Simulation summary

a dielectric-dependent hybrid with spin–orbit coupling predicts that the LaAl0.75Lu0.25O3/Sr0.5Pb0.5Sn0.75Ge0.25O3 interface on SrTiO3(001) (remark: this method failed a lab check: barrier for electrons) has an Ec(second layer) - Ec(first layer) of -2.87 eV.

r2SCAN+rVV10 gives I4/mcm Hf2Ge(211) on R-3m RbYS2(0001) (remark: this method failed a lab check: work of separation) a work of separation W_sep of 0.290 J/m2.

r2SCAN+rVV10 predicts that tetragonal Sn(100) on top of orthorhombic PtGe(001), lattice match 2 has a work of separation W_sep of 1.47 J/m2, a shortest distance across the interface of 2.71 Å and a contact potential of -0.730 eV.

r2SCAN+rVV10 gives monoclinic TaSb2(001) on top of cubic Fe3Al(110) a work of separation W_sep of 3.54 J/m2, a shortest distance across the interface of 2.40 Å and a contact potential of -1.03 eV.

HSE06 with r2SCAN's spin-orbit shift predicts that a vertical PtSe2/WSSe heterostructure of monolayers has a computed band gap of the bottom layer of 1.90 eV and a computed band gap of the top layer of 1.74 eV.

r2SCAN+rVV10 with HSE06 band edges predicts that a cubic Ho2O3(110)/rhombohedral ZnTiO3(10-14) heterostructure (remark: 4f levels left out) has an Ev(film) - Ev(substrate) of 0.664 eV and an Ec(film) - Ec(substrate) of 1.44 eV.

r2SCAN+rVV10 with HSE06 band edges predicts that cubic TiW(100) [bcc (100)] on tetragonal NiSi3P4(100) (remark: this method failed a lab check: a barrier's change between two metals on one substrate) has an n-type Schottky barrier of 0.485 eV and a p-type Schottky barrier of 0.428 eV.

r²SCAN gives Y5Zr3N8 [R-3m] a rigidity modulus of 148 GPa and an elastic modulus of 358 GPa.

r2SCAN+rVV10 with HSE06 band edges gives a cubic AgCl(110)/tetragonal CuGaS2(110) heterostructure an Ev(film) - Ev(substrate) of -1.07 eV and an Ec(film) - Ec(substrate) of -0.897 eV.

GGA-PBEsol gives Au2 Sr1 Zn3 [P6/mmm] an average volume per atom of 19 A^3/atom.

r2SCAN+rVV10 with HSE06 band edges predicts that a hexagonal SrP(10-10)/cubic Si(100) heterostructure has an Ev(film) - Ev(substrate) of 0.000245 eV and an Ec(film) - Ec(substrate) of 0.0204 eV.

r²SCAN gives a CuTl electrode on a-HfO2 (remark: a learned potential made the glass) an electrode work function (WF) after interface cleavage of 3.58 eV and an unrelaxed work of separation of 0.312 J/m2.

r2SCAN+rVV10 predicts that Im-3m Ta(100) on I4/m Hf5Te4(110) has a work of separation W_sep of 2.09 J/m2, a shortest distance across the interface of 2.72 Å and a contact potential of 0.290 eV.

HSE06 with spin–orbit coupling predicts that In0.0625Ga0.9375N/AlN on GaN(0001) has an Ec(second layer) - Ec(first layer) of 1.54 eV, a computed band gap of the first layer of 2.96 eV and a computed band gap of the second layer of 5.08 eV.

r2SCAN+rVV10 predicts that tetragonal RuO2(100) on top of cubic Nb3Au(110) has a work of separation W_sep of 5.47 J/m2, a shortest distance across the interface of 2.01 Å and a contact potential of 1.67 eV.

r²SCAN gives Ba7 Bi3 O2 [I4/mmm] a magnetic moment of 0.0 Bohr magnetons per atom.

r2SCAN+rVV10 gives cubic Pd(100) on top of tetragonal SrZnF4(001) a shortest distance across the interface of 2.33 Å and an interfacial dipole of 0.596 eV.

r²SCAN gives the a-SiO2/a-HfO2 interface with La–Ce oxide interlayer (cation ratio 75:25) (remark: a learned potential made the glass) a ΔVth of -0.475 V, an increase in total thickness (Δd) of 2.96 Å and an energy per cation with respect to the bulk crystalline oxide of -0.320 eV.

r2SCAN+rVV10 gives a vertical arsenene/HfNI heterostructure of monolayers an interfacial binding energy (Eb) of 13.1 meV/Å^2, an interface spacing of 3.76 Å and an interfacial dipole of 0.145 eV.

r2SCAN+rVV10 with HSE06 band edges predicts that a cubic SrZrO3(110)/orthorhombic MgTe2O5(110) heterostructure, lattice match 2 has an Ev(film) - Ev(substrate) of -1.14 eV and an Ec(film) - Ec(substrate) of 0.441 eV.

r2SCAN+rVV10 with HSE06 band edges gives a rhombohedral RbLuSe2(10-11)/rhombohedral NaHF2(01-12) heterostructure an Ev(film) - Ev(substrate) of 5.24 eV and an Ec(film) - Ec(substrate) of -1.51 eV.

r2SCAN+rVV10 predicts that cubic CoSi2(110) on top of tetragonal AgAlSe2(101) has a shortest distance across the interface of 2.40 Å and an interfacial dipole of 0.280 eV.

r2SCAN+rVV10 predicts that cubic Al(110) on top of orthorhombic BaCu2Se2(100), lattice match 2 has a shortest distance across the interface of 2.36 Å and an interfacial dipole of -0.160 eV.

r2SCAN+rVV10 predicts that cubic PaN(100) on top of cubic Ag(111) has a work of separation W_sep of 1.93 J/m2, a shortest distance across the interface of 3.11 Å and a contact potential of -1.72 eV.